At the DFT (r2SCAN) level, Cu replacing Au in HfAuIn [Cmcm, no. 63] (1 in 10) shows a N(E) within ~0.4 eV of E_F of 0.350 states/eV per atom.

According to DFT-PBEsol, LiNbO3-type LiReO3(11-20) (10.1 Å film) has a WF of 4.68 eV.

At the DFT-PBEsol level, Pu2Ni2In(100) [P4/mbm, no. 127] (7.1 Å film) (remark: not the ground state) shows a net magnetic moment μ of 2.13 μB/atom.

According to DFT (r2SCAN), MgSnN2(110) [I-42d, no. 122] (8.5 Å film) has a surface energy γ of 1.81 J m-2.

According to DFT (r2SCAN), a neutral Cd monovacancy in Cd2OTe [I-42d, no. 122] (32-atom cell) has a N(E) within ~0.4 eV of E_F of 0.106 states/eV per atom.

At the OFR2 level, a two-dimensional crystal of MoTe2 [P-6m2, no. 187] (2 layers) (remark: doubtful) shows a harmonic mean of the directional hole effective masses of 4.216 m_0.

At the DFT-PBEsol level, Au3InAl(001) [P21/m, no. 11] (16.1 Å film) shows a calculated electronic band gap of 0.00 eV.

According to DFT-PBEsol, Au5In [R32, no. 155] has a calculated electronic band gap of 0.00 eV.

At the PET-OMat-S (machine-learned potential) level, Cd2HgSeTe2 [Cmc21, no. 36] shows an average volume per atom of 34.4 Å³ per atom.

According to MACE-MPA-0 (machine-learned potential), MgCd2Y3Au2Ag [Amm2, no. 38] has an average volume per atom of 23.3 Å³ per atom.

At the hybrid DFT (HSE06) level, a neutral Mg-on-Ir antisite in MgTiIrRh [F-43m, no. 216] (32-atom cell) shows a N(E) within ~0.4 eV of E_F of 0.207 states/eV per atom.

According to DFT (r2SCAN), Si replacing Ga (site 1 of 5) in InGa5PSb5 [P3m1, no. 156] (1 in 20) has a substitutional energy of 1.33 eV.